Simulation summary

| Formula | Space group | Method | Result |
|---|---|---|---|
| Cr3RuRh2 | P4/mmm | DFT (r2SCAN) | ε2 at 0.5 eV excluding the intraband (Drude) term 101; ε2 at 0.75 eV excluding the intraband (Drude) term 90; ε2 at 1 eV excluding the intraband (Drude) term 74; ε2 at 1.25 eV excluding the intraband (Drude) term 53; ε2 at 1.5 eV excluding the intraband (Drude) term 43; ε2 at 2 eV excluding the intraband (Drude) term 23 |
| Mn5Si3-type Y5Si3 | - | DFT (r2SCAN) | ε2 at 0.5 eV excluding the intraband (Drude) term 22; ε2 at 0.75 eV excluding the intraband (Drude) term 19; ε2 at 1 eV excluding the intraband (Drude) term 15; ε2 at 1.25 eV excluding the intraband (Drude) term 17; ε2 at 1.5 eV excluding the intraband (Drude) term 23; ε2 at 2 eV excluding the intraband (Drude) term 16 |
| As1 S3 Ta3 | P6_3/m | DFT (r2SCAN) | ε2 at 0.5 eV excluding the intraband (Drude) term 28; ε2 at 0.75 eV excluding the intraband (Drude) term 22; ε2 at 1 eV excluding the intraband (Drude) term 13; ε2 at 1.25 eV excluding the intraband (Drude) term 10; ε2 at 1.5 eV excluding the intraband (Drude) term 11; ε2 at 2 eV excluding the intraband (Drude) term 11 |
| S5 Sc5 Si1 | C2/m | DFT (r2SCAN) | ε2 at 3 eV excluding the intraband (Drude) term 7.0; ε2 at 5 eV excluding the intraband (Drude) term 6.6 |
| Ni7 Ta2 | C2/m | DFT (r2SCAN) | ε2 at 3 eV excluding the intraband (Drude) term 20; ε2 at 5 eV excluding the intraband (Drude) term 9.3 |
| Co1 Fe1 | Cmmm | DFT (r2SCAN) | ε2 at 0.5 eV excluding the intraband (Drude) term 29; ε2 at 0.75 eV excluding the intraband (Drude) term 18; ε2 at 1 eV excluding the intraband (Drude) term 16; ε2 at 1.25 eV excluding the intraband (Drude) term 14; ε2 at 1.5 eV excluding the intraband (Drude) term 15; ε2 at 2 eV excluding the intraband (Drude) term 16 |
| C5 Ni3 Sc4 | C2/m | DFT (r2SCAN) | ε2 at 0.5 eV excluding the intraband (Drude) term 50; ε2 at 0.75 eV excluding the intraband (Drude) term 39; ε2 at 1 eV excluding the intraband (Drude) term 30; ε2 at 1.25 eV excluding the intraband (Drude) term 21; ε2 at 1.5 eV excluding the intraband (Drude) term 17; ε2 at 2 eV excluding the intraband (Drude) term 11 |
| La3Ga3Si2 | Cmcm | DFT (r2SCAN) | ε2 at 0.5 eV excluding the intraband (Drude) term 52; ε2 at 0.75 eV excluding the intraband (Drude) term 40; ε2 at 1 eV excluding the intraband (Drude) term 27; ε2 at 1.25 eV excluding the intraband (Drude) term 24; ε2 at 1.5 eV excluding the intraband (Drude) term 17; ε2 at 2 eV excluding the intraband (Drude) term 18 |
| Mg1 Pd2 Sn2 | Pmmn | DFT (r2SCAN) | ε2 at 0.5 eV excluding the intraband (Drude) term 41; ε2 at 0.75 eV excluding the intraband (Drude) term 37; ε2 at 1 eV excluding the intraband (Drude) term 27; ε2 at 1.25 eV excluding the intraband (Drude) term 25; ε2 at 1.5 eV excluding the intraband (Drude) term 25; ε2 at 2 eV excluding the intraband (Drude) term 18 |
| Ca2 Cu4 Ga1 Sn3 | P-4m2 | DFT (r2SCAN) | ε2 at 0.5 eV excluding the intraband (Drude) term 49; ε2 at 0.75 eV excluding the intraband (Drude) term 35; ε2 at 1 eV excluding the intraband (Drude) term 18; ε2 at 1.25 eV excluding the intraband (Drude) term 16; ε2 at 1.5 eV excluding the intraband (Drude) term 17; ε2 at 2 eV excluding the intraband (Drude) term 9.8 |
| Al9 Co2 Mg1 | P6/mmm | DFT (r2SCAN) | ε2 at 0.5 eV excluding the intraband (Drude) term 24; ε2 at 0.75 eV excluding the intraband (Drude) term 34; ε2 at 1 eV excluding the intraband (Drude) term 36; ε2 at 1.25 eV excluding the intraband (Drude) term 40; ε2 at 1.5 eV excluding the intraband (Drude) term 23; ε2 at 2 eV excluding the intraband (Drude) term 26 |
| Cd1 Ga1 Rb2 Sb2 | Ibam | r2SCAN+rVV10 | ε2 at 0.5 eV excluding the intraband (Drude) term 0.07; ε2 at 0.75 eV excluding the intraband (Drude) term 11; ε2 at 1 eV excluding the intraband (Drude) term 7.1; ε2 at 1.25 eV excluding the intraband (Drude) term 3.3; ε2 at 1.5 eV excluding the intraband (Drude) term 4.3; ε2 at 2 eV excluding the intraband (Drude) term 15 |
| Hf2 Pd9 Te1 | P4/mmm | DFT (r2SCAN) | ε2 at 0.5 eV excluding the intraband (Drude) term 25; ε2 at 0.75 eV excluding the intraband (Drude) term 24; ε2 at 1 eV excluding the intraband (Drude) term 19; ε2 at 1.25 eV excluding the intraband (Drude) term 20; ε2 at 1.5 eV excluding the intraband (Drude) term 22; ε2 at 2 eV excluding the intraband (Drude) term 26 |
| Sc4GeAs3 | Pm-3m | DFT (r2SCAN) | ε2 at 0.5 eV excluding the intraband (Drude) term 27; ε2 at 0.75 eV excluding the intraband (Drude) term 26; ε2 at 1 eV excluding the intraband (Drude) term 14; ε2 at 1.25 eV excluding the intraband (Drude) term 12; ε2 at 1.5 eV excluding the intraband (Drude) term 11; ε2 at 2 eV excluding the intraband (Drude) term 10 |
| Ru2AgZn9 | P4/mmm | DFT (r2SCAN) | ε2 at 3 eV excluding the intraband (Drude) term 15; ε2 at 5 eV excluding the intraband (Drude) term 6.9 |
| Ag1 Mg2 Y2 | I4/mmm | DFT (r2SCAN) | ε2 at 3 eV excluding the intraband (Drude) term 5.8; ε2 at 5 eV excluding the intraband (Drude) term 4.2 |
| Ba2Ru2As2N | C2/m | DFT (r2SCAN) | ε2 at 3 eV excluding the intraband (Drude) term 10; ε2 at 5 eV excluding the intraband (Drude) term 5.4 |
| MoAlB MAB phase | - | DFT (r2SCAN) | ε2 at 0.5 eV excluding the intraband (Drude) term 25; ε2 at 0.75 eV excluding the intraband (Drude) term 23; ε2 at 1 eV excluding the intraband (Drude) term 19; ε2 at 1.25 eV excluding the intraband (Drude) term 13; ε2 at 1.5 eV excluding the intraband (Drude) term 9.7; ε2 at 2 eV excluding the intraband (Drude) term 12 |
| Co1 Ni1 | P-3m1 | DFT (r2SCAN) | ε2 at 0.5 eV excluding the intraband (Drude) term 39; ε2 at 0.75 eV excluding the intraband (Drude) term 27; ε2 at 1 eV excluding the intraband (Drude) term 29; ε2 at 1.25 eV excluding the intraband (Drude) term 40; ε2 at 1.5 eV excluding the intraband (Drude) term 38; ε2 at 2 eV excluding the intraband (Drude) term 29 |
| Au1 Pd8 Y3 | R3m | DFT (r2SCAN) | ε2 at 0.5 eV excluding the intraband (Drude) term 67; ε2 at 0.75 eV excluding the intraband (Drude) term 56; ε2 at 1 eV excluding the intraband (Drude) term 42; ε2 at 1.25 eV excluding the intraband (Drude) term 34; ε2 at 1.5 eV excluding the intraband (Drude) term 23; ε2 at 2 eV excluding the intraband (Drude) term 21 |
| La3 O1 Sc1 | Pm-3m | r2SCAN+rVV10 | ε2 at 3 eV excluding the intraband (Drude) term 6.1; ε2 at 5 eV excluding the intraband (Drude) term 3.6 |
| Ca3 Sn1 Zn2 | Cmmm | DFT (r2SCAN) | ε2 at 0.5 eV excluding the intraband (Drude) term 41; ε2 at 0.75 eV excluding the intraband (Drude) term 18; ε2 at 1 eV excluding the intraband (Drude) term 13; ε2 at 1.25 eV excluding the intraband (Drude) term 15; ε2 at 1.5 eV excluding the intraband (Drude) term 15; ε2 at 2 eV excluding the intraband (Drude) term 12 |
| Au6 Ga1 Zn6 | P6/mmm | DFT (r2SCAN) | ε2 at 0.5 eV excluding the intraband (Drude) term 132; ε2 at 0.75 eV excluding the intraband (Drude) term 74; ε2 at 1 eV excluding the intraband (Drude) term 55; ε2 at 1.25 eV excluding the intraband (Drude) term 46; ε2 at 1.5 eV excluding the intraband (Drude) term 33; ε2 at 2 eV excluding the intraband (Drude) term 19 |
| Ir2 Mg1 Sn1 | P4/mmm | DFT (r2SCAN) | ε2 at 0.5 eV excluding the intraband (Drude) term 34; ε2 at 0.75 eV excluding the intraband (Drude) term 32; ε2 at 1 eV excluding the intraband (Drude) term 31; ε2 at 1.25 eV excluding the intraband (Drude) term 25; ε2 at 1.5 eV excluding the intraband (Drude) term 22; ε2 at 2 eV excluding the intraband (Drude) term 16 |
| Au3 Ba3 Pd1 | Imm2 | DFT (r2SCAN) | ε2 at 3 eV excluding the intraband (Drude) term 7.1; ε2 at 5 eV excluding the intraband (Drude) term 4.8 |
| As1 Pd1 S1 | Pca2_1 | DFT (r2SCAN) | ε2 at 3 eV excluding the intraband (Drude) term 16; ε2 at 5 eV excluding the intraband (Drude) term 6.0 |
| Ag1 Au1 Se2 | C2/m | DFT (r2SCAN) | ε2 at 3 eV excluding the intraband (Drude) term 6.4; ε2 at 5 eV excluding the intraband (Drude) term 9.9 |
| Au4 Mn1 | Immm | DFT (r2SCAN) | ε2 at 0.5 eV excluding the intraband (Drude) term 47; ε2 at 0.75 eV excluding the intraband (Drude) term 21; ε2 at 1 eV excluding the intraband (Drude) term 18; ε2 at 1.25 eV excluding the intraband (Drude) term 15; ε2 at 1.5 eV excluding the intraband (Drude) term 11; ε2 at 2 eV excluding the intraband (Drude) term 14 |
| Al1 Sc1 Zr2 | P4/mmm | DFT (r2SCAN) | ε2 at 3 eV excluding the intraband (Drude) term 11; ε2 at 5 eV excluding the intraband (Drude) term 5.7 |
| Ca1 Pt1 Zn2 | Pnma | DFT (r2SCAN) | ε2 at 3 eV excluding the intraband (Drude) term 11; ε2 at 5 eV excluding the intraband (Drude) term 5.2 |
| C1 Ge2 La4 | Cmce | DFT (r2SCAN) | ε2 at 0.5 eV excluding the intraband (Drude) term 18; ε2 at 0.75 eV excluding the intraband (Drude) term 18; ε2 at 1 eV excluding the intraband (Drude) term 21; ε2 at 1.25 eV excluding the intraband (Drude) term 19; ε2 at 1.5 eV excluding the intraband (Drude) term 16; ε2 at 2 eV excluding the intraband (Drude) term 14 |
| Nb2 Rh1 W1 | P4/mmm | DFT (r2SCAN) | ε2 at 0.5 eV excluding the intraband (Drude) term 67; ε2 at 0.75 eV excluding the intraband (Drude) term 47; ε2 at 1 eV excluding the intraband (Drude) term 46; ε2 at 1.25 eV excluding the intraband (Drude) term 48; ε2 at 1.5 eV excluding the intraband (Drude) term 48; ε2 at 2 eV excluding the intraband (Drude) term 37 |